DFT-r2SCAN predicts that the Mo_{In}–V_{In} complex in c-diindium trioxide (at In sites with 6 O neighbors (average 2.19 Å) and 6 O neighbors (average 2.19 Å), spin moment 0 μB in the +2 charge state and 1 μB in the +1 charge state, with the +1 charge state in a metastable structure) (remark: one charge is never the lowest (negative U); such energies were too low in their lab check) has a vertical photoionization energy (electron release from charge +1) of 1.02 eV.